cubic Li₃OCl in Pm-3m by DFT-r2SCAN -> net magnetization 0.00 Bohr magnetons per atom
monoclinic InBiS₃ in P2₁/m, (100) facet by r2SCAN+rVV10 -> surface energy γ 0.35 J/m^2
kesterite SnZnNa₂S₄, (301) facet by DFT-r2SCAN -> surface energy γ 0.44 J/m^2
cubic InCu₄Ca in F-43m, (331) facet by DFT-r2SCAN -> surface energy γ 1.29 J/m^2
rhombohedral Pt₂CsS₃ in R-3m by DFT-HSE06 -> net magnetization 0.00 Bohr magnetons per atom
Sb2As3Se9 in P21/c by r2SCAN+rVV10 -> atomic volume 29.2 Å^3/atom
tetragonal Ir₅Y₂P₂ in P4/mmm by DFT-r2SCAN -> bulk modulus K 202 GPa
TiPtZn2 in F-43m by DFT-r2SCAN -> atomic volume 14.6 Å^3/atom